Calculated properties

Calculations on Au replacing Zn (Au_{Zn}) (next to 6 Cu, 2 Pd and 4 Zn) in PdCu5Zn6 (C2/m) (1 out of 18) with SevenNet-0 (machine-learned potential) yield a substitution energy E_sub of 0.07 eV. Calculations on Pd replacing Si (Pd_{Si}) in α-Ti3C2Si (1 out of 8) with DFT-r2SCAN yield a substitution energy E_sub of 0.71 eV.